We ran r2SCAN+rVV10 on cubic Br12Cs3Sn4 (Im-3m) and found that its field gradient Vzz (Br) is 31.6 ×10²¹ V/m², its field gradient's asymmetry (Br) is 0.09, its quadrupole coupling size (Br) is 236 MHz and its highest NQR line (Br) is 118 MHz.
When monoclinic Cd2CuNpO6 (C2/m) is calculated with r2SCAN+U, the field gradient Vzz (Cu) is -11.3 ×10²¹ V/m², the field gradient's asymmetry (Cu) is 0.02, the quadrupole coupling size (Cu) is 59.9 MHz, the highest NQR line (Cu) is 29.9 MHz, the field gradient Vzz (Cd) is -6.12 ×10²¹ V/m² and the field gradient's asymmetry (Cd) is 0.36.